DFT results

bixbyite diindium trioxide (space group Ia-3), mercury at the indium position (Hg_In), 6-fold O-coordinated In site, mean distance 2.19 Å, total magnetic moment 0 μB for q = +1 and 1 μB for q = 0 by HISS (remark: a lower electronic state was found; such values missed their lab check) → emission bandwidth at 0 K for electron capture by a center of charge +1 0.59 eV
bare InP(110), surface P atom (bonded to 3 In, and to Ti of the adsorbate; 0.2 Å below the adsorbate-free surface's top heavy atom) beside the adsorbed product of the step Ti(NMe2)4 → Ti(NMe2)3* + NMe2*, coverage 0.68 per nm² by r2SCAN ΔSCF on r2SCAN+rVV10 geometries (remark: its lab check passed, but had no case like this; the product may have lower forms) → P 2p3/2 core-level binding energy (CLBE, from the surface's pre-adsorption vacuum level, aligned to one measured peak) 133.38 eV, ΔBE(P 2p3/2) vs. the substrate peak 0.06 eV, initial-state contribution to the substrate-referenced phosphorus 2p3/2 binding-energy shift -0.11 eV, P 2p3/2 final-state shift vs. the substrate line 0.17 eV
(0001) surface of InN, hydrogen-terminated away from the reaction site, reaction NH2* + H* → NH3(g) (recombinative desorption) at two neighbouring top atoms (In-NH2 and In-H), three-quarters of the surface atoms H-terminated, A = 1.30 nm² per cell by r2SCAN+rVV10 (remark: this method missed its lab check on barriers; the surface rearranged as it relaxed) → ΔE‡ 1.32 eV
α-Al2O3 (space group R-3c), C on Al's site next to Hf on Al's site, charge +1, spin 1/2, about C3 symmetry, nucleus: Al with 6 O at 1.82 to 2.14 Å, 3.19 Å from the atom with the most spin, mean of 3 alike by PBEsol on HSE06 geometries (remark: this charge is never the stable one; the isotropic part lacks core polarization) → ²⁷Al isotropic hyperfine coupling constant 17.1 MHz, b(²⁷Al) = (A∥ − A_iso)/2 1.50 MHz
outward diffusion of N at the Al-terminated RuAl(100) surface, the most weakly bound atom of an adsorbed layer of 9.8 N atoms/nm² (7 per cell), with the others left on the surface, from its most stable site up to 2.15 Å deep to that on the surface by BEEF-vdW on rescaled rev-vdW-DF2 geometries (remark: not checked against measurements; not the effective barrier, as the route passes a lower minimum that would trap the atom) → energy of the saddle point relative to the starting site, without zero-point energy 1.92 eV
(0001) surface of AlN with three fluorine atoms for every four outermost aluminum atoms, Ga atom (in C2H6Ga; bonded to 2 C, and to 2 F of the surface) of reacted GaMe3 (split into C2H6Ga (on Al and F) and CH3 (on Al)), surface coverage 1.00 nm⁻² by r2SCAN on r2SCAN+rVV10 geometries (remark: the slab has an unscreened polarization field; other products may be lower) → atoms-in-molecules (AIM) charge on Ga in the ground state 1.50 e, Bader charge on Ga in the core-hole state, including the charge of the hole 1.83 e, adsorbate's uptake of Bader electrons in response to core ionisation (overstates the charge transfer) 0.19
amorphous In-Ga-Zn-O (In:Ga:Zn = 1:3:2), Ga atom (neighbours O at 1.84, 1.87, 1.89 and 2.09 Å; H at 1.77 Å; nearest metal Zn at 2.93 Å; 1.77 Å from the defect) at interstitial H (charge -1; as H on metal; nearest metals Ga at 1.8 Å, In at 1.9 Å, Ga at 3.1 Å, Ga at 3.3 Å and Ga at 3.3 Å) by LAK ΔSCF on r2SCAN geometries (remark: not checked against measurements; a learned potential made the glass; usually not the lowest form at this charge; includes a lasting rearrangement of the glass; without the cell's charged background, about 0.2 eV higher per unit of positive charge) → Ga 2p core-level shift (CLS) from the mean Ga binding energy in the pristine film 0.02 eV
aqueous cleavage of the Ti-N bond of Ti(OOH)(OH)2-NHTi(OH)3 (a cluster model of titanium nitride in peroxide) by HCl, microsolvated by 3 additional H2O, c(preassociated etchant) = 1 mol/L, entering ligand first adds to the metal center by PBE0-D3(BJ)/SMD//B3LYP-D4 (remark: this method missed its lab check; no saddle was found, so a constrained structure stands in for it; includes the metal's uptake of water; the metal may hold too few waters; forms with a further bridge, which can be much lower, were left out) → Gibbs free energy of TS2 (Ti–N bond cleavage) relative to the separated reactants at 25 °C 17.9 kJ mol⁻¹